Computed values

With DFT (r2SCAN), we obtain for Ba5In2Se8 in Fmm2 a shear modulus of 16 GPa and a Young's modulus of 40 GPa. Calculations on Ni₇O₈ in Fm3̄m, no. 225 with r2SCAN+U yield a shear modulus of 99 GPa and a Young's modulus of 252 GPa. Calculations on Be₂AlCN in R3m, no. 160 with DFT (r2SCAN) yield a shear modulus of 168 GPa and a Young's modulus of 393 GPa. With DFT (r2SCAN), we obtain for CoSc6N4 in I4/mmm a shear modulus of 112 GPa and a Young's modulus of 272 GPa. With r2SCAN+rVV10, we obtain for Mg₂HgSe₃ in Cc, no. 9 a shear modulus of 15 GPa and a Young's modulus of 42 GPa. Calculations on Mg₄NiO₅ in C2/m, no. 12 with r2SCAN+U yield a shear modulus of 130 GPa and a Young's modulus of 312 GPa. Calculations on Mg2CdZnTe4 in Cm with r2SCAN+rVV10 yield a shear modulus of 15 GPa and a Young's modulus of 41 GPa. Calculations on Li₃Sr₂NbP₄ in P3̄m1, no. 164 with DFT (r2SCAN) yield a shear modulus of 33 GPa and a Young's modulus of 81 GPa.